{"formula": "orthorhombic-II hafnium oxide", "xc": "r2SCAN", "mean on site force constant (Hf) [N/m]": 361, "mean on site force constant (O) [N/m]": 241}